SOGGA predicts that a neutral interstitial nitrogen atom (N_i) in tetragonal Al2AgTi (I-4m2, tetragonal) (36-atom host supercell) has a DOS within ~0.4 eV of E_F of 0.746 states/eV per atom.
HSE06 predicts that monoclinic Zn5Mn2 (C2/c, monoclinic) (remark: not the ground state) has a theoretical bandgap of 0.0 eV.
rVV10 gives an atomically thin sheet of monoclinic At2Br (C2, monoclinic) (3L) a cleavage energy of 0.3 J/m².
LDA gives a tin substitutional (Sn_Ni) in cubic Ni (Fm-3m, cubic) (1 in every 27 substituted) (remark: doubtful) a net μ_spin per cell of 13.84 Bohr magnetons.
OFR2 predicts that a neutral missing gold atom (v_Au) (site 3 of 5) in tetragonal Zn3AgAu12 (P4/mmm, tetragonal) (32-atom simulation cell, with respect to the elemental phases) (remark: doubtful: it includes the strain energy of another functional's geometry) has a formation energy E_f of 0.6 eV.
HISS predicts that a substitutional zinc impurity at the zirconium site (Zn_Zr) in tetragonal ZrO2 (P42/nmc, tetragonal) (1 in every 8 substituted) has a theoretical widest gap in the density of states around E_F of 5.029 eV, a theoretical gap between the highest occupied and lowest unoccupied levels of 0.000 eV, a net μ_spin per cell of 2 Bohr magnetons and a maximum atom-resolved spin moment of 0.334 Bohr magnetons. In the lab, undoped ZrO2 (tetragonal, P42/nmc) shows a band gap of 5.8 eV.
PET-OMat-S+D3(BJ) (machine-learned potential) predicts that the (110) surface of chalcopyrite ZnSnN2 (I-42d) (10.0 Å film) has a surface energy per unit area of 1.8 J/m².
LDA gives a neutral aluminum antisite on the strontium site (Al_Sr) in orthorhombic AlAuCaSr (Amm2, orthorhombic) (24-atom host supercell) a DOS within ~0.4 eV of E_F of 0.666 states/eV per atom.
r2SCAN+SOC predicts that a neutral Nb vacancy (4-fold site) in Nb4SiC2 (Cmcm) (42-atom cell) has a DOS within ~0.4 eV of E_F of 0.376 states/eV per atom.
HSE06 gives the tetragonal Au8Ge (1 1 0) surface (I4/mmm, tetragonal) (6.2 Å thin film) an E_vac − E_F of 5.1 eV.
PBEsol predicts that a substitutional chlorine impurity at the tellurium site (Cl_Te) in cubic FeTiTe (F-43m, cubic) (1 in every 16 substituted) (remark: doubtful: the moment doesn't fit the electron count, so bands are partly filled on this k-mesh) has a theoretical widest gap in the density of states around E_F of 0.569 eV and a theoretical gap between the highest occupied and lowest unoccupied levels of 0.000 eV.
r²SCAN predicts that Li substituting for Zn in HfIr2Zn (Fm-3m) (1 in 8) has a substitutional energy of 0.1 eV.